Calculated properties

| crystal | symmetry | case | method | remark | result |
|---|---|---|---|---|---|
| ScRuGa5 | P4/mmm | - | WC | - | formation energy per atom -0.49 eV/atom |
| tetragonal BaCuSiGe$_{2}$ | I4mm | - | PET-OMat-S (machine-learned potential) | - | cell volume per atom 21.0 A^3/atom |
| tetragonal WRu$_{5}$Si$_{4}$ | P4/mmm | - | r²SCAN+SOC | doubtful | DOS within ~0.2 eV of E$_{F}$ 0.219 states/eV per atom |
| rhombohedral Y$_{2}$ScAlO$_{6}$ | R$\bar{3}$ | on the lattice of La2ScAlO6 | DFT-HSE06 | - | theoretical smallest valence-to-conduction band gap at the same k-point 5.997 eV |